Calculated properties

With r²SCAN+rVV10, we obtain for AgGd2RbS4 (Cmcm, orthorhombic) an E(VB) − E(VB−1) in the spin channel of the valence-band maximum of 0.08 eV. With r²SCAN+SOC, we obtain for VMg3Rb4F12 (Im-3m, cubic) a spin contribution to the magnetization of 0.13 T. With r²SCAN+U+rVV10 shifted to the HSE06 gap, we obtain for TiIn2RbBr6 (P-1, triclinic) a calculated absorption edge offset above Eg of 0.29 eV, an E_onset (direct absorption, α = 10/μm) of 3.86 eV, a coefficient of direct absorption for 589 nm light of 0.00 per μm and an ideal solar cell efficiency for a 0.5 μm thick absorber with direct absorption only of 7.9 %. Calculations on ZnSr2SbN (P2_1/m, monoclinic) with r²SCAN+rVV10 yield an effective mass of electrons of 0.75 mₑ. Calculations on Sc5CsS8 (C2/m, monoclinic) with r²SCAN shifted to the HSE06 gap yield a calculated absorption edge offset above Eg of 0.43 eV, an E_onset (direct absorption, α = 10/μm) of 3.37 eV, a coefficient of direct absorption for 589 nm light of 0.00 per μm and an ideal solar cell efficiency for a 0.5 μm thick absorber with direct absorption only of 4.3 %. With DFT (r2SCAN), we obtain for Ce3B2N4 (Immm, orthorhombic) a λ at the reflectance dip of 660 nm and a R_min at the reflectivity dip of 32 %. Calculations on FeCoGe2O6 (C2/c, monoclinic) with r²SCAN+U yield an effective mass of electrons of 0.37 mₑ. With DFT (r2SCAN), we obtain for Sr4GeN4 (P2_1/c, monoclinic) an effective mass of electrons of 0.34 mₑ. With DFT (r2SCAN), we obtain for Pa3AcO8 (R-3m, rhombohedral) a magnetic polarization J of 0.14 T and an electron spin polarisation at εF of 100 %. With DFT (r2SCAN), we obtain for Y3Ru2Zn4 (C2/m) a real part of the dielectric function at 633 nm of -3.5 and an imaginary part of the dielectric function at 633 nm of 22. With DFT (r2SCAN), we obtain for UCr2Tl2S6 (C2/m, monoclinic) an effective mass of electrons of 1.30 mₑ. Calculations on TiP2S6 (P4_2/m, tetragonal) with DFT (r2SCAN) yield a NN P–S separation of 2.02 Å and a NN Ti–S separation of 2.48 Å.